PBEsol ΔSCF on r²SCAN+rVV10 geometries run on bare NiSi(010), in the setting Pnma, whose b is the shortest axis, Si atom (in F3Si; bonded to 3 F, and to Si of the surface) of reacted SiF4 (split into F3Si (on Si) and F (on Si)), coverage 0.89 per nm² (remark: its lab check passed, but had no case like this; the thin slab distorts; the surface is metastable, as it has a lower form; other products may be lower) finished: core-level Si 2p3/2 binding energy (from the Fermi level, calibrated to one measured line) = 102.12 eV, core-level Si 2p3/2 binding-energy shift (relative to the substrate's own line) = 2.35 eV
optB88-vdW//rev-vdW-DF2 run on decomposition of *CCN to *CN and *C over γ-TiAl(110) with Al termination (remark: not checked against measurements) finished: reaction energy (each species adsorbed separately) = 0.08 eV
r²SCAN+rVV10 run on freestanding Hf₀.₅Zr₀.₅O₂ membrane with (110) faces and 8 cation layers, derived from the polar oIII polymorph (Pca2_1), polar axis c, Hf and Zr in alternate planes, at +1.5% biaxial strain, bare (remark: not checked against measurements) finished: mean bond length in cation layer 1 (counted from the surface, mean of both faces) = 2.074 Å, mean bond length in cation layer 2 (counted from the surface, mean of both faces) = 2.142 Å, mean bond length in cation layer 3 (counted from the surface, mean of both faces) = 2.145 Å, mean bond length in cation layer 4 (counted from the surface, mean of both faces) = 2.151 Å
PBEsol ΔSCF on HSE06 geometries run on SiO₂ layer on the 4H-SiC(112̄0) surface, Si atom (bonded to 3 O at 1.63 to 1.64 Å and 1 Si at 2.46 Å; 1.4 Å from the defect's centre; 3.8 Å into the amorphous SiO2 from the interface) at an O vacancy (charge 0; 4.0 Å into the amorphous SiO2 from the interface) in a stack (remark: atoms' shifts narrowly missed their lab check; one small model of the interface; the frozen core made Si's shifts 12% too large in test molecules; includes this model's interface dipole) finished: core-level Si 2p binding-energy shift (relative to the mean line inside the 4H-SiC without the defect) = 1.86 eV, initial-state part of the Si 2p shift (relative to the mean line inside the 4H-SiC without the defect) = 0.83 eV, final-state (screening) part of the Si 2p shift (relative to the mean line inside the 4H-SiC without the defect) = 1.03 eV
DD-r²SCAN run on beta-gallium oxide (#12), C substituting for O (C_O), on the O site with 3 Ga neighbours at a mean 1.87 Å, net spin 1 μB at charge +1 and 0 μB at charge 0 (remark: one charge is never the lowest (negative U); the host also self-traps holes; such values missed their lab check) finished: emission width at 0 K (hole capture at charge 0) = 0.57 eV
HSE06+rVV10 on r²SCAN+rVV10 geometries run on single Ni atom on S-deficient freestanding monolayer GaS, one S atom removed from the top surface, where it lands from above, in a periodic sheet of 63 atoms finished: highest filled level relative to the vacuum (on the atom's side) = -6.57 eV, lowest empty level relative to the vacuum (on the atom's side) = -3.68 eV
rev-vdW-DF2//r²SCAN+rVV10 run on MgO(111) (fluorinated, initial bridging F: 13.1 nm⁻², O replaced: 4.4 nm⁻², 2 F added per O removed), reaction O(surface) + F2(g) → 2 F(surface) + 1/2 O2(g), 0.92 nm² cell (remark: not checked against measurements; a rebuilt layer, which a real surface needn't reach) finished: mean reaction energy (from zero up to this coverage) = -4.54 eV
ωB97X-D3(BJ) run on gaseous Sn(tBu)(NMe2), name: (tert-butyl)(dimethylamido)tin finished: Sn-C distance (center to ligand) = 2.219 Å, Sn-N distance = 2.025 Å, C-Sn-N angle = 103 degrees